DFT results

We ran PBEsol + dilute-defect thermodynamics on Al8Mo3 (C2/m) (0.2 at.% excess Mo, cell with β = 101°) (remark: the same calculation in r2SCAN missed its lab check on diffusion in compounds) and found that its c-axis effective activation energy for diffusion mediated by Al vacancies at 300 °C, E_f + E_m is 2.67 eV and its apparent activation energy for diffusion parallel to c by the Al interstitial mechanism at 300 °C, formation and migration energies combined is 5.54 eV.

When Al2Y (Fd-3m) (0.2 at.% excess Y) is calculated with PBEsol + dilute-defect thermodynamics (remark: the same calculation in r2SCAN missed its lab check on diffusion in compounds), the Q_eff (E_f + E_m) for diffusion via Al vacancies at 300 °C is 1.90 eV, the Q_eff (E_f + E_m) for diffusion via Y vacancies at 300 °C is 3.71 eV, the total effective activation energy Q for diffusion by the Al antisite/vacancy defect pair at 300 °C, sum of formation and migration terms is 7.92 eV, the total effective activation energy Q for diffusion by the Y antisite/vacancy defect pair at 300 °C, sum of formation and migration terms is 1.95 eV, the effective diffusion activation energy at 300 °C, divacancy mechanism, including formation and migration terms is 4.69 eV and the effective activation energy for diffusion via the Al interstitial at 300 °C (formation + migration) is 4.50 eV.

When Al3Sc (Pm-3m) (0.2 at.% excess Al) is calculated with RPBE + dilute-defect thermodynamics (remark: the same calculation in r2SCAN missed its lab check on diffusion in compounds), the Q_eff (E_f + E_m) for diffusion via Al vacancies at 300 °C is 2.35 eV, the total effective activation energy Q for diffusion by the Al antisite/vacancy defect pair at 300 °C, sum of formation and migration terms is 3.08 eV, the total effective activation energy Q for diffusion by the Sc antisite/vacancy defect pair at 300 °C, sum of formation and migration terms is 5.41 eV and the effective activation energy for diffusion via the Sc interstitial at 300 °C (formation + migration) is 5.68 eV.

When Al2Ca (Fd-3m, no. 227) (Ca-rich by 0.2 at.%) is calculated with PBEsol + dilute-defect thermodynamics (remark: the same calculation in r2SCAN missed its lab check on diffusion in compounds), the Q_eff (E_f + E_m) for diffusion via Al vacancies at 300 °C is 1.55 eV, the Q_eff (E_f + E_m) for diffusion via Ca vacancies at 300 °C is 3.43 eV, the total effective activation energy Q for diffusion by the Al antisite/vacancy defect pair at 300 °C, sum of formation and migration terms is 6.72 eV, the total effective activation energy Q for diffusion by the Ca antisite/vacancy defect pair at 300 °C, sum of formation and migration terms is 1.51 eV, the effective diffusion activation energy at 300 °C, divacancy mechanism, including formation and migration terms is 4.07 eV and the effective activation energy for diffusion via the Al interstitial at 300 °C (formation + migration) is 3.64 eV.